First-principles data

With r2SCAN, we obtain for the (110) surface of V4Fe5Al (P4/mmm) (8.0 Å film) (remark: doubtful) an E$_{vac}$ − E$_F$ of 4.62 eV.

With PBEsol, we obtain for the Fe2 Mg1 (10-10) surface (P6$_3$/mmc, hexagonal) (film 12.4 angstroms in thickness) an E$_{vac}$ − E$_F$ of 3.94 eV.

Calculations on the Au1 Sb1 Sn1 (0 0 1) surface (P2$_1$3, cubic) (film 6.6 angstroms in thickness) with HSE06 (remark: doubtful: the cells may differ in a second way, such as a distortion that only some of them made, so their differences needn't come from the stated change) yield an E$_{vac}$ − E$_F$ of 4.36 eV.

With r²SCAN+rVV10, we obtain for the Li1 Ni2 Si1 (1 1 0) surface (Fm-3m, cubic) (film 3.9 angstroms in thickness) an E$_{vac}$ − E$_F$ of 3.85 eV.

With vdW-DF-C09, we obtain for a 2D sheet of Hf1 Te8 Ti1 Zr2 (P2/m, monoclinic) (1L nanosheet) (remark: doubtful) an E$_{vac}$ − E$_F$ of 4.89 eV.

Calculations on arsenic substituting for selenium (As$_{Se}$) (next to 1 Hf and 2 Ti) in a sheet of Hf2 Se10 Ti2 V1 (10% As substitution) with LDA (remark: doubtful) yield an E$_{vac}$ − E$_F$ of 5.49 eV.

With PBEsol, we obtain for the Co1 Ir1 Mo2 (1 1 0) surface (P4/mmm, tetragonal) (film 3.8 angstroms in thickness) an E$_{vac}$ − E$_F$ of 4.58 eV.

Calculations on the Ag1 Cu5 Ni1 (11-20) surface (R3m, rhombohedral) (film 3.9 angstroms in thickness) with r2SCAN yield an E$_{vac}$ − E$_F$ of 4.39 eV.

Calculations on a (11-20) film of NaTiS2 (about 10 Å thick, with K for the outermost Na) with HSE06 yield an E$_{vac}$ − E$_F$ of 2.94 eV.

Calculations on the ordered Hf$_{0.5}$Ti$_{0.5}$N (11-20) surface (P6$_3$/mmc, hexagonal) (film 6.1 angstroms in thickness) with r2SCAN yield an E$_{vac}$ − E$_F$ of 3.46 eV.

With PBEsol, we obtain for the (001) surface of Zr2CuGe4 (Cmcm) (3.8 Å film) an E$_{vac}$ − E$_F$ of 4.50 eV.

Calculations on the In2 Ir3 V1 (1 1 0) surface (P4/mmm, tetragonal) (film 4.1 angstroms in thickness) with PBEsol yield an E$_{vac}$ − E$_F$ of 4.55 eV.

Calculations on the Ca6 Sn1 Zn5 (0 0 1) surface (Immm, orthorhombic) (film 7.7 angstroms in thickness) with LDA yield an E$_{vac}$ − E$_F$ of 2.31 eV.

With r²SCAN+SOC, we obtain for the P1 Te1 Y2 (11-20) surface (P6$_3$/mmc, hexagonal) (film 8.1 angstroms in thickness) an E$_{vac}$ − E$_F$ of 3.39 eV.

Calculations on the (110) surface of Au3Cu2 (I4/mmm) (6.0 Å film) with HSE06 (remark: doubtful) yield an E$_{vac}$ − E$_F$ of 4.87 eV.

Calculations on the Au1 Mg1 Y2 (1 1 0) surface (P4/mmm, tetragonal) (film 12.9 angstroms in thickness) with PBEsol yield an E$_{vac}$ − E$_F$ of 3.59 eV.

Calculations on the Ga2 Hf1 Y2 (1 0 0) surface (P4/mbm, tetragonal) (film 14.5 angstroms in thickness) with v2-sregTM yield an E$_{vac}$ − E$_F$ of 3.29 eV.

Calculations on the B1 Nb1 W1 (0 0 1) surface (Cmcm, orthorhombic) (film 7.9 angstroms in thickness) with HSE06 yield an E$_{vac}$ − E$_F$ of 3.77 eV.

With r2SCAN, we obtain for the C1 Ti2 V1 (11-20) surface (P6$_3$/mmc, hexagonal) (film 4.4 angstroms in thickness) an E$_{vac}$ − E$_F$ of 3.46 eV.

With PBEsol+SOC, we obtain for the Bi1 Te1 U1 (1 0 0) surface (P4/nmm, tetragonal) (film 4.3 angstroms in thickness) an E$_{vac}$ − E$_F$ of 4.21 eV.

Calculations on the (110) surface of ScAuAg (P4/mmm) (9.9 Å film) with HSE12s yield an E$_{vac}$ − E$_F$ of 4.09 eV.

With r2SCAN, we obtain for the D019 La$_3$Al (0001) surface (film 10.7 angstroms in thickness) an E$_{vac}$ − E$_F$ of 3.21 eV.

With PBEsol, we obtain for a 2D sheet of Hf2 S3 Ta1 Te3 (remark: doubtful) an E$_{vac}$ − E$_F$ of 4.63 eV.

Calculations on the Co1 Ni1 Ru1 (1 0 0) surface (C2/m, monoclinic) (film 20.9 angstroms in thickness) with r²SCAN+rVV10 yield an E$_{vac}$ − E$_F$ of 4.61 eV.